Calculated properties

## Ba2SiS4 (P21/m), holes
r2SCAN + SOC results
maximum S²σ/τ at room temperature: 16 ×10¹⁰ W/(m K² s)
maximum S²σ/τ at 600 K: 29 ×10¹⁰ W/(m K² s)
maximum S²σ/τ at 900 K: 38 ×10¹⁰ W/(m K² s)

## HgP2 (Pna21)
r2SCAN + SOC results
relaxation-time-normalized electrical conductivity of the undoped crystal parallel to the a axis at 900 K: 0.0017 ×10¹⁸ per Ω m s
intrinsic electrical conductivity in the b direction divided by the relaxation time at 900 K: 0.0017 ×10¹⁸ per Ω m s
intrinsic c-axis conductivity per unit relaxation time (σc/τ) at T = 900 K: 0.0020 ×10¹⁸ per Ω m s